When a C atom (in CH3; bonded to 3 H, and to Si of the surface) of reacted GaMe3 (split into C2H6Ga (on O) and CH3 (on Si)) on dried amorphous SiO2, with strained, exposed Si and 1.4 free OH per nm² (coverage 0.69 per nm²) is calculated with r²SCAN on r²SCAN+rVV10 geometries (remark: one small patch, and a learned potential made the glass; the surface is metastable, as it has a lower form; other products may be lower), the Bader atomic charge q(C) in the electronic ground state is -0.81 e, the Q_Bader of C (final state, incl. core-hole charge) is -1.42 e and the gain in QTAIM electron population of the adsorbate due to the core hole (exaggerates the charge transfer) is 0.21.